DFT results

* O vacancy close to the o-Hf0.5Zr0.5O2(100)/a-SiO2 heterointerface, 4.5 Å into the orthorhombic Hf0.5Zr0.5O2 from interface 2, at a site bonded to 1 Hf + 2 Zr: HSE (remark: one site in one model; a metastable level; this method missed its lab check) vertical level above valence band of orthorhombic Hf0.5Zr0.5O2 (charge -1 to -2) 5.85 eV, relaxation energy after the vertical transition (charge -1 to -2) 0.76 eV, vertical level above valence band of orthorhombic Hf0.5Zr0.5O2 (charge -2 to -1) 4.26 eV, relaxation energy after the vertical transition (charge -2 to -1) 0.84 eV, mass-weighted displacement ΔQ between the charge states (-1/-2) 3.3 amu^½ Å